Q: What does r²SCAN+rVV10 give for the (210) facet of NaPt3B [Pm-3m, #221]?
A: The surface energy is 1.7 J/m2.

Q: What does G₀W₀@r²SCAN give for ThSnF8 [Pmm2, #25] (start: r²SCAN)?
A: The least direct gap by G0W0 from r2SCAN is 7.58 eV and the excess of the least direct gap over the band gap by G0W0 from r2SCAN is 0.08 eV.